PBEsol predicts that a neutral Rb vacancy in Rb2TeO4 in I4/mmm (35-atom cell) has a total magnetization of the cell of 1 μ_B and a maximum atom-resolved spin moment of 0.064 μ_B.

SOGGA gives Co substituting for Nb in Nb2O5 in P-1 (1 in 8) a total magnetization of the cell of 4 μ_B and a maximum atom-resolved spin moment of 2.128 μ_B.

vdW-DF-cx predicts that neutral S on the P site (S$_{\mathrm{P}}$) in a sheet of AlPSiS (48-atom cell) (remark: doubtful: the cell's symmetry or starting geometry may have kept it from a lower structure) has a total magnetization of the cell of 0.500 μ_B and a maximum atom-resolved spin moment of 0.029 μ_B.

optB86b-vdW gives substitutional Hf on the Al site (Hf$_{\mathrm{Al}}$) in monoclinic AlNbO$_{4}$ (25% Hf) (remark: doubtful: the moment doesn't fit the electron count, so bands are partly filled on this k-mesh) a total magnetization of the cell of 0.758 μ_B and a maximum atom-resolved spin moment of 0.466 μ_B.

TASK predicts that substitutional Ti on the Sb site (Ti$_{\mathrm{Sb}}$) in Ag$_{5}$SbS$_{4}$ in Cmc2$_{1}$ (1 in 4) has a total magnetization of the cell of 1 μ_B and a maximum atom-resolved spin moment of 0.836 μ_B.

TASK predicts that substitutional Bi on the S site (Bi$_{\mathrm{S}}$) (site 1 of 3) in wurtzite-stannite Cu$_{2}$CdSiS$_{4}$ (1 in 16) has a total magnetization of the cell of 0.992 μ_B and a maximum atom-resolved spin moment of 0.282 μ_B.

PBEsol gives neutral Cr on the Tl site (Cr$_{\mathrm{Tl}}$) in thallium chromium fluoride (TlCrF$_{6}$) in R$\bar{3}$ (32-atom cell) a total magnetization of the cell of 15 μ_B and a maximum atom-resolved spin moment of 2.731 μ_B.

PBEsol predicts that substitutional W on the Re site (W$_{\mathrm{Re}}$) in lithium barium rhenium nitride (LiBa$_{2}$ReN$_{4}$) in P2$_{1}$/m (25% W) has a total magnetization of the cell of 1 μ_B and a maximum atom-resolved spin moment of 0.317 μ_B.

PBEsol gives a neutral Lu vacancy defect (Vac$_{\mathrm{Lu}}$) in yttrium lutetium oxide (YLuO$_{3}$) in R3c (30-atom cell) a total magnetization of the cell of 3 μ_B and a maximum atom-resolved spin moment of 0.683 μ_B.

LDA predicts that neutral Zn on the vanadium site (Zn$_{\mathrm{V}}$) (7-fold site) in zinc vanadium oxide (ZnV$_{2}$O$_{6}$) in Amm2 (36-atom cell) (remark: doubtful) has a total magnetization of the cell of 0.000 μ_B and a maximum atom-resolved spin moment of 0.000 μ_B.

LDA predicts that neutral Se on the P site (Se$_{\mathrm{P}}$) in AlPSe$_{3}$ in C2/m (30-atom cell) (remark: doubtful) has a total magnetization of the cell of 0.000 μ_B and a maximum atom-resolved spin moment of 0.000 μ_B.

LDA gives substitutional Cl on the O site (Cl$_{\mathrm{O}}$) in CdCoC$_{2}$O$_{6}$ in R$\bar{3}$ (1 in 24) a total magnetization of the cell of 11 μ_B and a maximum atom-resolved spin moment of 2.447 μ_B.

r2SCAN+D3(BJ)-ATM predicts that S substituting for F (6-fold site) in K2ZnF4 in I4/mmm (1 in 20) has a total magnetization of the cell of 1 μ_B and a maximum atom-resolved spin moment of 0.596 μ_B.

optB88-vdW gives Nb substituting for In in chalcopyrite AgInS2 in I-42d (1 in 10) (remark: doubtful: the moment doesn't fit the electron count, so bands are partly filled on this k-mesh) a total magnetization of the cell of 1.896 μ_B and a maximum atom-resolved spin moment of 1.088 μ_B.

SOGGA gives substitutional Cr on the In site (Cr$_{\mathrm{In}}$) in indium nitride (InN) in F$\bar{4}$3m (1 in 16) (remark: doubtful: the moment doesn't fit the electron count, so bands are partly filled on this k-mesh) a total magnetization of the cell of 2.037 μ_B and a maximum atom-resolved spin moment of 1.801 μ_B.

PBEsol gives substitutional Ti on the Al site (Ti$_{\mathrm{Al}}$) (site 6 of 6) in Al$_{3}$PAsSb in P1 (1 in 24) (remark: doubtful: the moment doesn't fit the electron count, so bands are partly filled on this k-mesh) a total magnetization of the cell of 0.754 μ_B and a maximum atom-resolved spin moment of 0.451 μ_B.

HLE17 gives substitutional Au on the Cd site (Au$_{\mathrm{Cd}}$) in cadmium mercury sulfide (CdHg$_{3}$S$_{4}$) in Pmn2$_{1}$ (1 in 4) (remark: doubtful: the moment doesn't fit the electron count, so bands are partly filled on this k-mesh) a total magnetization of the cell of 0.866 μ_B and a maximum atom-resolved spin moment of 0.153 μ_B.

r2SCAN+rVV10 gives substitutional Sr on the Ba site (Sr$_{\mathrm{Ba}}$) (site 2 of 2) in barium manganese oxide (Ba$_{2}$MnO$_{3}$) in C2/c (1 in 8) (remark: not the ground state) a total magnetization of the cell of 20 μ_B and a maximum atom-resolved spin moment of 4.016 μ_B.

r2SCAN predicts that a neutral K vacancy defect (Vac$_{\mathrm{K}}$) in potassium lanthanum tantalum oxide (KLa$_{2}$TaO$_{6}$) in C2/m (40-atom cell) has a total magnetization of the cell of 1 μ_B and a maximum atom-resolved spin moment of 0.128 μ_B.

PBEsol gives neutral P on the Al site (P$_{\mathrm{Al}}$) in Ga$_{2}$Al$_{2}$P$_{3}$Sb in C2 (32-atom cell) (remark: doubtful) a total magnetization of the cell of 0.331 μ_B and a maximum atom-resolved spin moment of 0.038 μ_B.

PBEsol predicts that a neutral N vacancy defect (Vac$_{\mathrm{N}}$) in InAl$_{2}$BN$_{4}$ in P$\bar{4}$2m (32-atom cell) (remark: doubtful) has a total magnetization of the cell of 0.167 μ_B and a maximum atom-resolved spin moment of 0.009 μ_B.

HLE16 gives a neutral S vacancy defect (Vac$_{\mathrm{S}}$) (site 6 of 8) in hafnium zirconium titanium sulfide (HfZr$_{2}$TiS$_{8}$) in Cm (24-atom cell) (remark: doubtful: the moment doesn't fit the electron count, so bands are partly filled on this k-mesh) a total magnetization of the cell of 1.767 μ_B and a maximum atom-resolved spin moment of 0.514 μ_B.

PBEsol predicts that substitutional Hg on the Al site (Hg$_{\mathrm{Al}}$) (site 4 of 6) in Al$_{6}$P$_{3}$As$_{2}$Sb in Cm (1 in 36) (remark: doubtful) has a total magnetization of the cell of 0.234 μ_B and a maximum atom-resolved spin moment of 0.024 μ_B.

PBEsol gives In substituting for Ru in RuIrCo in I4mm (1 in 9) (remark: doubtful) a total magnetization of the cell of 9.746 μ_B.